compound; case; method; theoretical band gap of the thin slab before the reaction step (surface states included) [eV]; slab HOMO energy vs. vacuum before reaction [eV]; E_LUMO of the slab vs. vacuum (before the step) [eV]; theoretical band gap E_g of the thin slab with surface states at the transition-state geometry [eV]; theoretical gap between the highest occupied and lowest unoccupied levels of the reacted thin slab (surface states included, any gaseous product removed) [eV]; slab HOMO energy vs. vacuum after reaction (any gas-phase product removed) [eV]
SiO₂(101) (α-cristobalite, 4.9 single silanols/nm²); "reaction Zr-O-H* + ZrCl4 → Zr-O-ZrCl3* + HCl (next cycle's ligand exchange; following O-H* + ZrCl4 → O-ZrCl3* + HCl and then O-ZrCl3* + H2O → O-ZrCl2(OH)* + HCl and then O-ZrCl2(OH)* + H2O → O-ZrCl(OH)2* + HCl and then O-ZrCl(OH)2* + H2O → O-Zr(OH)3* + HCl; the grafted Zr is bonded to one O and one OH of the surface), calculated in a cell of 1.63 square nanometers"; HSE06-D3(BJ)//r²SCAN+rVV10; 7.47; -8.60; -1.13; 5.64; 5.87; -8.59